{"compound": "WFe3", "space_group": "P4/mmm", "method": "r²SCAN", "shortest Fe–Fe bond length [Å]": 2.48, "minimum W–Fe interatomic distance [Å]": 2.59}
{"compound": "Ho3Mn3Ga2Si", "space_group": "P-62m", "method": "r²SCAN", "minimum Mn–Si interatomic distance [Å]": 2.62, "minimum Mn–Ga interatomic distance [Å]": 2.78, "minimum Ho–Si interatomic distance [Å]": 2.94}
{"compound": "MgAgZn", "space_group": "Immm", "method": "r²SCAN", "shortest Zn–Zn bond length [Å]": 2.52, "minimum Ag–Zn interatomic distance [Å]": 2.60, "shortest Mg–Mg bond length [Å]": 2.90}
{"compound": "Ba2CdSbP", "space_group": "P2_1/m", "method": "r2SCAN+rVV10", "minimum Cd–P interatomic distance [Å]": 2.47, "minimum Cd–Sb interatomic distance [Å]": 2.83, "minimum Ba–P interatomic distance [Å]": 3.06}
{"compound": "Cs2PdICl3", "space_group": "Amm2", "method": "r2SCAN+rVV10", "minimum Pd–Cl interatomic distance [Å]": 2.32, "minimum Pd–I interatomic distance [Å]": 2.60, "minimum Cs–Cl interatomic distance [Å]": 3.47}
{"compound": "Rb2BaHg2Se4", "space_group": "C2/m", "method": "r2SCAN+rVV10", "minimum Hg–Se interatomic distance [Å]": 2.58, "minimum Ba–Se interatomic distance [Å]": 3.23, "minimum Rb–Se interatomic distance [Å]": 3.50}
{"compound": "SrPtAl2Ge", "space_group": "I4mm", "method": "r²SCAN", "minimum Pt–Al interatomic distance [Å]": 2.49, "minimum Pt–Ge interatomic distance [Å]": 2.63, "minimum Sr–Ge interatomic distance [Å]": 3.19}
{"compound": "GdSiBO5", "space_group": "P3_1", "method": "r²SCAN", "minimum B–O interatomic distance [Å]": 1.44, "minimum Si–O interatomic distance [Å]": 1.60, "minimum Gd–O interatomic distance [Å]": 2.32}
{"compound": "SrGa4S7", "space_group": "Pmn2_1", "method": "r²SCAN", "minimum Ga–S interatomic distance [Å]": 2.24, "minimum Sr–S interatomic distance [Å]": 3.11}
{"compound": "YNi2B2", "space_group": "C2/c", "method": "r²SCAN", "shortest B–B bond length [Å]": 1.76, "minimum Ni–B interatomic distance [Å]": 2.01, "minimum Y–B interatomic distance [Å]": 2.69}
{"compound": "AgAuSn3", "space_group": "C2/c", "method": "r²SCAN", "minimum Au–Sn interatomic distance [Å]": 2.79, "minimum Ag–Sn interatomic distance [Å]": 2.84}
{"compound": "BiCuF5", "space_group": "C2/c", "method": "r2SCAN+U", "minimum Cu–F interatomic distance [Å]": 1.88, "minimum Bi–F interatomic distance [Å]": 2.23}
{"compound": "Mg2VNi3Sb3", "space_group": "Cc", "method": "r²SCAN", "minimum V–Ni interatomic distance [Å]": 2.39, "minimum Ni–Sb interatomic distance [Å]": 2.50, "minimum Mg–Ni interatomic distance [Å]": 2.62}
{"compound": "Nb8V2W", "space_group": "C2/m", "method": "r²SCAN", "shortest Nb–Nb bond length [Å]": 2.76, "shortest V–V bond length [Å]": 2.76, "minimum Nb–W interatomic distance [Å]": 2.78}
{"compound": "C8H8N18O8", "space_group": "P-1", "method": "r2SCAN+rVV10", "minimum H–N interatomic distance [Å]": 1.01, "minimum O–N interatomic distance [Å]": 1.22, "minimum C–N interatomic distance [Å]": 1.31}
{"compound": "Ba5Ag6", "space_group": "Cmmm", "method": "r²SCAN", "shortest Ag–Ag bond length [Å]": 2.78, "minimum Ba–Ag interatomic distance [Å]": 3.39}